When Ga₄Se₃Te (space group P3m1) (-0.5% uniaxial strain parallel to [0001]) is calculated with HSE06@PBE, the calculated direct gap Eg,dir is 1.046 eV.